First-principles data

B3LYP-D4/C-PCM with no outer waters run on aqueous [Ta(C2H3O2)(OH)5]⁻, octahedral, singlet, ligand bound by 1 carboxyl O; ligand, in any protonation state: acetate finished: distance from the Ta center to the coordinated carboxyl oxygen = 2.181 Å, shortest tantalum–hydroxide bond length = 1.943 Å, longest Ta–OH bond length = 2.000 Å
B3LYP-D4/C-PCM with no outer waters run on [Ta(CHO2)(OH)4(H2O)] in water, distorted octahedral, singlet, ligand bound by 1 carboxyl O; ligand, in any protonation state: formate finished: distance from the Ta center to the coordinated carboxyl oxygen = 2.128 Å, shortest tantalum–hydroxide bond length = 1.918 Å, longest Ta–OH bond length = 1.944 Å, Ta–O(water) bond distance = 2.282 Å